When BaInSn4 (F-43m) is calculated with r²SCAN, the N_5d(E_F) of Ba in states/(eV·Ba atom) is 0.29, the N_5s(E_F) of In in states/(eV·In atom) is 0.12, the N_5p(E_F) of In in states/(eV·In atom) is 0.35, the N_5s(E_F) of Sn in states/(eV·Sn atom) is 0.11 and the N_5p(E_F) of Sn in states/(eV·Sn atom) is 0.32.

We ran r²SCAN on Hf2Zr8Ti (C2/m) and found that its average volume of hafnium atoms by Bader partitioning is 23.3 Å^3, its average volume of zirconium atoms by Bader partitioning is 23.1 Å^3 and its average volume of titanium atoms by Bader partitioning is 18.6 Å^3.

When Mn3Fe (Pmmm) is calculated with r²SCAN, the ρλ product along the least favorable axis is 22.5 ×10⁻¹⁶ Ω m² and the spin polarization of the current is -15 %.

We ran r²SCAN+U shifted to the HSE06 gap on MnVSb2O8 (Cmmm) and found that its index of refraction along a at a wavelength of 589 nm is 2.12, its index of refraction along b at a wavelength of 589 nm is 2.03 and its refractive index along the c axis at 589 nm is 2.23.